Computed values

| Compound | Case | Theory | Closest bonding distance of adsorbate O to surface Cu [Å] |
|---|---|---|---|
| Si(OH)(OtBu)3 adsorbed on bare Cu(111) | coverage 0.67 per nm², intact | rev-vdW-DF2 | 2.16 |